Within HSE06 hybrid DFT, a neutral vacant selenium site (site 7 of 7) in Ta2W2SSe7 (Pm) (24-atom cell) is found to have a density of electronic states g(E) within roughly 0.4 eV on either side of the Fermi level of 0.302 states/eV per atom.
Within HSE06 hybrid DFT, a neutral Al vacancy (site 2 of 3) in RuCu4Al10 (I4/mmm) (30-atom cell) is found to have a density of electronic states g(E) within roughly 0.4 eV on either side of the Fermi level of 0.325 states/eV per atom.
V7Pd (Im-3m) was studied in HISS (remark: doubtful: the average over energy may be far from the value at the Fermi level itself, and can even change the other way), where its density of electronic states g(E) within roughly 0.4 eV on either side of the Fermi level equals 0.753 states/eV per atom.
Within SG4, Ag2Nb2SeS5 (Cm) is found to have a density of electronic states g(E) within roughly 0.4 eV on either side of the Fermi level of 0.126 states/eV per atom.